When Na adatom on free-standing 1H-phase MoS₂ monolayer with three missing S columns about a single ring is calculated with rev-vdW-DF2 on r2SCAN+rVV10 geometries (remark: not checked against measurements), the trans-sheet penetration energy barrier measured from the as-landed position is 4.36 eV.
We ran PBEsol on rescaled r2SCAN geometries on a freestanding (100) thin film (t = 0.75 nm) of RuAl (Pm3̄m) (5 atomic layers, both faces Al-terminated, with 5.6 F atoms/nm² adsorbed in an ordered layer on the top face) and found that its electronic density of states D(EF) per atom of the conducting material is 0.362 states/(eV atom).
When the gas-phase reaction e + Y(SH)₃ → SH⁺ + Y(SH)₂ + 2e is calculated with B2GP-PLYP-D3(BJ)//ωB97X-D3(BJ) (remark: not checked against measurements), the thermodynamic threshold (T = 0 K) is 14.32 eV.
When the second transition state in the aqueous cleavage of the Si-C bond of Si(OH)3-CH2SiH3 (a cluster model of SiC or SiCO) by OH⁻ with N(CH3)4⁺ (3 further explicit waters, etchant at 1 mol/L, its parts already together, associative path; at this point: Si-C breaks and H transfer) is calculated with ωB97M-V/SMD//B3LYP-D4, the Wiberg bond index of the Si–C bond to the leaving group is 0.17, the IAO-derived charge of the silicon center is 1.89 e and the IAO charge on the leaving C is -1.23 e.
We ran r2SCAN on a freestanding (111) thin film (t = 1.07 nm) of NiAl (Pm3̄m) (13 atomic layers, both faces Al-terminated) and found that its electronic density of states at the Fermi energy, N(EF) is 0.250 states/(eV atom).
When D024 TiPd3 (P63/mmc) (r2SCAN structure) is calculated with r2SCAN + Boltzmann transport with a constant mean free path (remark: this method missed its lab check), the apparent carrier conc. n_Hall at 295 K (from magnitude of avg. RH) is 0.957 ×10²² cm⁻³ and the Hall mobility per nm of mean free path at 295 K is 1.74 cm² V⁻¹ s⁻¹.
We ran r2SCAN+rVV10 on r2SCAN geometries on an interstitial Li impurity in carbon-doped silicon oxide (SiCOH) with 2 CH3 per 3 Si (Fermi level at mid-gap) (remark: not checked against measurements; the glass is a bond-switching model) and found that its stable charge state q is 1 e.
We ran PBEsol on HSE06 geometries on Si on C's site next to a vacancy of C in 4H-SiC (P63mc) (4H polytype, charge +1, spin 1/2, on the quasi-cubic site of C and the quasi-cubic site of C, about C1 symmetry, nucleus: Si with 2 C at 1.89 Å and 2 Si at 2.20 to 2.56 Å, 3.2 Å from the atom with the most spin) and found that its Voronoi atomic spin population ρ is 0.106 electrons.
When an M-phase (P21/c) Hf₀.₅Zr₀.₅O₂ (001) film with 6 layers of metal ions and vacuum on both sides (Hf and Zr in alternate planes, with 1 × (O replaced by NH) on each face per 27 Å² cell) is calculated with r2SCAN+rVV10 (remark: not checked against measurements), the surface stress along the 5.11 Å cell edge (tensile positive) is 2.11 N/m, the surface stress component perpendicular to the 5.11 Å axis (positive in tension) is 4.10 N/m and the absolute off-diagonal component of the surface stress tensor, with one axis along the 5.11 Å cell edge is 5.07 N/m.
When O vacancy in amorphous In–Ga–Zn–O with a cation ratio In:Ga:Zn of 1:3:2 (168-atom sample no. 4) is calculated with DD-PBE0 + transition-state theory with r2SCAN prefactors (remark: a learned potential made the glass; not checked against measurements; corrected for the glass's own relaxation), the log10 D (cm²/s) at 100 °C, q = +2 is -22.7, the log10 D (cm²/s) at 200 °C, q = +2 is -18.1, the log10 D (cm²/s) at 300 °C, q = +2 is -15.1 and the log10 D (cm²/s) at 400 °C, q = +2 is -13.0.
We ran a collision-limit estimate on PBE0-D3(BJ) on the gas-phase reaction ZrEt3 → ZrEt2 + Et (remark: not checked against measurements; a ground state's spin is unsure) and found that its log10(k∞,max/s⁻¹) at 200 °C is -10.6, its log10(k∞,max/s⁻¹) at 300 °C is -5.6 and its log10(k∞,max/s⁻¹) at 400 °C is -2.0.
When gaseous In(OiPr)2 (name: diisopropoxoindium) is calculated with PBE0-D3(BJ)//ωB97X-D3(BJ) (remark: not checked against measurements), the vertical IP is 7.63 eV, the vertical electron affinity is 1.75 eV, the adiabatic electron affinity (AEA) is 2.48 eV and the anion vertical detachment energy is 2.88 eV.
We ran r2SCAN ΔSCF on r2SCAN+rVV10 geometries on a Hf atom (bonded to 4 Cl, and to 2 O of the surface) of intact adsorbed HfCl4 on OH-terminated amorphous InGaZnO₄ (6.9 OH nm⁻²) (coverage 0.86 per nm²) (remark: its lab check passed, but had no case like this; one small patch, and a learned potential made the glass; the surface is metastable, as it has a lower form; its calibration, in a metal, may not carry over; a bond of the surface opens; less sure for a transition metal in a compound) and found that its hafnium 4f7/2 ionisation energy referred to the adsorbate-free surface's vacuum level after calibration against a single measured line is 21.28 eV.
When Bi-substituted anatase TiO₂ with 2 Bi on the Ti sublattice and 1 vacancy on the O sublattice per 8 f.u. (lowest arrangement found, stress-free, space group P-1, the ideal anatase cell's axes a ≤ b) is calculated with LDA (remark: not checked against measurements; the anatase cell is probably only metastable), the unit-cell edge length a is 3.709 angstrom, the lattice parameter b is 3.821 angstrom, the c is 10.369 angstrom, the volume per formula unit is 36.62 Å^3 and the maximum deviation of the cell angles from 90° is 4.5 degrees.
When substitutional gallium (Ga_Al) near the interface in an amorphous Al₂O₃-on-InGaZn₄O₇ stack, both layers amorphous (5.2 Å into the amorphous Al2O3 from interface 1, at a site bonded to 4 O, Fermi level at the VBM of amorphous InGaZn4O7, against α-Ga and fcc Al) is calculated with HISS (remark: one site in one model; a hybrid's energy for a metal is a doubtful reference; not checked against measurements), the formation energy for a defect charge of 0 is 3.06 eV.
We ran r2SCAN+rVV10 on Mo(CO)₆ on the bare cobalt (0001) surface (coverage 1.19 per nm², intact) (remark: at best metastable, as a reacted form is lower in r2SCAN+rVV10) and found that its shortest bond from adsorbate Mo to surface Co is 2.62 angstrom, its shortest bond from adsorbate C to surface Co is 1.90 angstrom, its shortest bond from adsorbate O to surface Co is 2.10 angstrom, its largest-magnitude change in Mo-C bond length on adsorption (signed) is 0.228 angstrom and its largest-magnitude change in C-O bond length on adsorption (signed) is 0.087 angstrom.
When the gas-phase reaction InH3(NH3) → InH3 + NH3 is calculated with a collision-limit estimate on PBE0-D3(BJ) (remark: not checked against measurements), the log10(k∞,max/s⁻¹) at 200 °C is 8.3, the log10(k∞,max/s⁻¹) at 300 °C is 9.6 and the log10(k∞,max/s⁻¹) at 400 °C is 10.6.
When an In atom (bonded to 5 O at 2.06 to 2.25 Å) in amorphous InGaZnO_x (In/Ga/Zn molar ratio 1/4/1) (defect-free, quenched sample 2) is calculated with r2SCAN with semicore states (remark: such values missed their lab check, which had only other elements; a learned potential made the glass), the QCC C_Q for In-115 is -244 MHz.
We ran HSE06 on r2SCAN geometries on indium replacing silicon at the Shockley partial of 30° character in Si (Fd3̄m) (Burgers vector 1/6⟨112⟩, line along ⟨110⟩, glide plane (111), core structure: glide set, with its core atoms paired along the line, one defect per 15.4 Å of line) (remark: the same calculation in r2SCAN missed its lab check) and found that its binding energy to the dislocation (positive = attractive) at a Fermi level 0.16 eV above the VBM is 0.71 eV and its binding energy to the dislocation (positive = attractive) at a Fermi level 1.11 eV above the VBM is 0.52 eV.
We ran PBEsol on a single Cu adatom on 3% biaxially tensile-strained Ti(0001) (remark: not checked against measurements) and found that its lowest-barrier direction's hop activation energy is 0.037 eV.
When a Ge atom (in GeH; bonded to H, and to 3 Ir of the surface) of reacted GeH4 (split into GeH (on Ir) and 3 × H (on Ir)) on Ir(111) (clean surface) (coverage 0.98 per nm²) is calculated with PBEsol ΔSCF on r2SCAN+rVV10 geometries (remark: its lab check passed, but had no case like this; a 3p hole stands in for the 3d one; other products may be lower), the BE(Ge 3d5/2) relative to the Fermi edge with single-line experimental calibration is 29.42 eV.
We ran PBE0-D3(BJ)/SMD//B3LYP-D4 with 12 explicit outer waters on the complexation reaction [MoOF(OH)₂(H₂O)₂] + HF ⇌ [MoOF₂(OH)(H₂O)₂] + H₂O in aqueous medium (remark: not checked against measurements, and ωB97M-V/SMD's mean absolute error on binding constants is 1.8 log units) and found that its log K at 25 °C is 2.4.
When Al₀.₆₇Sc₀.₃₃N:Mg (rock salt, 12.5 cation% Mg, 4.17% of N sites vacant for charge compensation) (stress-free, one quasi-random Al26Sc16Mg6N46 cell) is calculated with LDA (remark: not checked against measurements), the unit-cell edge length a is 4.222 angstrom.
We ran r2SCAN + Landauer transport on the fcc Ir(111) / about 10 Å of melt-quenched Ti2ON / fcc Ir(111) junction (the lowest in energy of 3 small samples, listed from the bottom up, close-packed rows parallel, the two leads aligned) (remark: this method missed its lab check on sharp joins of pure metals; a learned potential made the glass) and found that its resistance–area product (RA) is 6.98 fΩ m², its mean electron reflection probability is 93.0 % and its areal Landauer conductance is 0.1332 ×10¹⁵ S/m².